Task: estimate the GFN1-xTB (tight binding) result for AlAs<sub>3</sub>Ga<sub>2</sub> (Pm).
Answer: shear modulus (Hill average) 26.65 GPa, Young's modulus (Hill average) 69.28 GPa, highest zone-centre vibration of the computed cell 332.3 cm⁻¹, Poisson's ratio (Hill average) 0.300, Vickers hardness (empirical estimate) 4.024 GPa and longitudinal speed of sound in a polycrystal 4.466 km/s

Q: What does MACE-MPA-0 (machine-learned potential) give for HO<sub>3</sub>Zr<sub>2</sub> (Pn-3m)?
A: The shear modulus (Hill average) is 72.16 GPa, the Young's modulus (Hill average) is 194.9 GPa, the highest zone-centre vibration of the computed cell is 1015 cm⁻¹, the Poisson's ratio (Hill average) is 0.351, the longitudinal speed of sound in a polycrystal is 7.354 km/s and the transverse speed of sound in a polycrystal is 3.526 km/s.

Q: What does PET-OMAD-S (machine-learned potential) give for ordered TiGa<sub>0.5</sub>Al<sub>0.5</sub> (Pmmm)?
A: The shear modulus (Hill average) is 61.51 GPa and the Young's modulus (Hill average) is 156.3 GPa.

Q: What does PBEsol give for Au<sub>2</sub>K<sub>5</sub>NaO<sub>2</sub> (I4/mmm)?
A: The shear modulus (Hill average) is 13.81 GPa, the Young's modulus (Hill average) is 34.49 GPa and the highest zone-centre vibration of the computed cell is 343.1 cm⁻¹.

Task: estimate the EAM (force field) result for AuPt<sub>3</sub> (Pm-3m).
Answer: shear modulus (Hill average) 47.36 GPa, Young's modulus (Hill average) 130.2 GPa, energy of mixing from Pt and Au in the Fm-3m structure 65.53 meV/atom, Poisson's ratio (Hill average) 0.375, longitudinal speed of sound in a polycrystal 3.429 km/s and transverse speed of sound in a polycrystal 1.534 km/s

Task: estimate the MACE-MPA-0+D3(BJ) (machine-learned potential) result for SSe<sub>8</sub> (P1) (remark: doubtful: it relaxed to a cell whose proportions differ from the given one's by over 8%).
Answer: shear modulus (Hill average) 6.92 GPa, Young's modulus (Hill average) 18.60 GPa, highest zone-centre vibration of the computed cell 284.2 cm⁻¹, energy of mixing from Se and S in the P3121 structure 9.829 meV/atom and Poisson's ratio (Hill average) 0.344

Task: estimate the MACE-MPA-0 (machine-learned potential) result for HfS<sub>8</sub>Sn<sub>2</sub>Ti (C2/m).
Answer: shear modulus (Hill average) 24.28 GPa, Young's modulus (Hill average) 61.93 GPa, highest zone-centre vibration of the computed cell 325.5 cm⁻¹, energy of mixing from TiSnS4 and HfSnS4 in the Imma structure 1.449 meV/atom, Poisson's ratio (Hill average) 0.275 and longitudinal speed of sound in a polycrystal 4.248 km/s

Task: estimate the SevenNet-l3i5 (machine-learned potential) result for ordered Sn<sub>0.625</sub>Ge<sub>0.125</sub>Si<sub>0.25</sub> (Cm).
Answer: shear modulus (Hill average) 18.16 GPa, Young's modulus (Hill average) 48.41 GPa, highest zone-centre vibration of the computed cell 295.9 cm⁻¹, energy of mixing from Ge3Si and Sn3Si in the R3m structure 0.341 meV/atom, Poisson's ratio (Hill average) 0.333 and Vickers hardness (empirical estimate) 2.741 GPa

Q: What does PET-OMAD-S (machine-learned potential) give for Ge<sub>3</sub>N<sub>8</sub>Si<sub>2</sub>Sn (Pm)?
A: The shear modulus (Hill average) is 75.74 GPa, the Young's modulus (Hill average) is 193.6 GPa, the highest zone-centre vibration of the computed cell is 949.1 cm⁻¹ and the energy of mixing from Si3Ge3N8 and Sn3Ge3N8 in the Pm structure is 59.45 meV/atom.

Q: What does MACE-MPA-0 (machine-learned potential) give for AuSe<sub>4</sub>Zr<sub>2</sub> (Fd-3m)?
A: The shear modulus (Hill average) is 13.53 GPa, the Young's modulus (Hill average) is 38.22 GPa, the elastic constant C11 is 84.58 GPa, the elastic constant C12 is 66.42 GPa, the elastic constant C44 is 17.68 GPa and the highest zone-centre vibration of the computed cell is 226.6 cm⁻¹.

Q: What does PET-OMat-S (machine-learned potential) give for IrNiSi<sub>2</sub> (Pmn2<sub>1</sub>)?
A: The shear modulus (Hill average) is 83.11 GPa, the Young's modulus (Hill average) is 216.9 GPa, the Poisson's ratio (Hill average) is 0.305, the longitudinal speed of sound in a polycrystal is 5.611 km/s, the transverse speed of sound in a polycrystal is 2.971 km/s and the elastic Debye temperature is 414.8 K.

Q: What does MACE-MPA-0 (machine-learned potential) give for MnP<sub>2</sub>V (Pmn2<sub>1</sub>)?
A: The shear modulus (Hill average) is 85.83 GPa, the Young's modulus (Hill average) is 203.3 GPa, the Poisson's ratio (Hill average) is 0.184, the longitudinal speed of sound in a polycrystal is 6.348 km/s, the transverse speed of sound in a polycrystal is 3.950 km/s and the elastic Debye temperature is 556.0 K.